{"compound": "rubidium mercury tin selenide (Rb2HgSnSe4)", "space_group": "I-42m", "method": "r²SCAN+rVV10", "elastic constant (C11) [GPa]": 42.5, "elastic constant (C12) [GPa]": 12.8, "elastic constant (C13) [GPa]": 11.2, "elastic constant (C33) [GPa]": 68.0, "elastic constant (C44) [GPa]": 11.6, "elastic constant (C66) [GPa]": 10.6}
{"compound": "rubidium calcium uranium telluride (Rb2CaUTe4)", "space_group": "P2/m", "method": "HSE06", "theoretical band gap [eV]": 1.77}